First-principles data

compound, symmetry, system, theory, result
ordered Ga0.625Al0.375As, "R3m, No. 160", -, DFT (PBEsol), "lowest optical phonon frequency at Γ (imaginary shown as negative) 31.47 cm^-1; average κL at 300 K 27.76 W m⁻¹ K⁻¹; κL (⊥ c, 300 K) 31.44 W m⁻¹ K⁻¹; κL along the c axis at 300 K 20.38 W m⁻¹ K⁻¹; isotropic average of the lattice thermal conductivity tensor at 300 K in the absence of isotopic disorder 28.07 W m⁻¹ K⁻¹"
Ca2IrO3, "Immm, No. 71", -, SevenNet-0 (machine-learned potential), lowest optical phonon frequency at Γ (imaginary shown as negative) 73.73 cm^-1
BaMgO2, "P4/nmm, No. 129", -, SevenNet-l3i5 (machine-learned potential), lowest optical phonon frequency at Γ (imaginary shown as negative) 76.37 cm^-1
Mg3BN3, "P6_3/m, No. 176", -, AM05, lowest optical phonon frequency at Γ (imaginary shown as negative) 231.0 cm^-1
HgInCl, "F-43m, No. 216", -, SevenNet-l3i5 (machine-learned potential), lowest optical phonon frequency at Γ (imaginary shown as negative) -38.92 cm^-1
NbAl, Fd-3m, -, r2SCAN meta-GGA, lowest optical phonon frequency at Γ (imaginary shown as negative) 203.0 cm^-1
MgSO4, I-4, -, DFT (PBEsol), lowest optical phonon frequency at Γ (imaginary shown as negative) 81.28 cm^-1
Cs5AgCl4, "I4/mmm, No. 139", -1.6% axial strain in the [001] direction, PET-MAD-S 1.6 (machine-learned potential), lowest optical phonon frequency at Γ (imaginary shown as negative) 15.63 cm^-1
ordered Rb0.5K0.5H, "R3m, No. 160", -, vdW-DF, lowest optical phonon frequency at Γ (imaginary shown as negative) 57.03 cm^-1
MgZn4SSe4, "I-4m2, No. 119", -, HSE06 hybrid DFT, lowest optical phonon frequency at Γ (imaginary shown as negative) 50.09 cm^-1
ordered Mg0.5Zn0.5O, "I4_1/amd, No. 141", in the MgNiO2 lattice, MACE-MPA-0 (machine-learned potential), lowest optical phonon frequency at Γ (imaginary shown as negative) 152.6 cm^-1
Sn3N4, "R-3m, No. 166", -, DFT (PBEsol), lowest optical phonon frequency at Γ (imaginary shown as negative) -79.54 cm^-1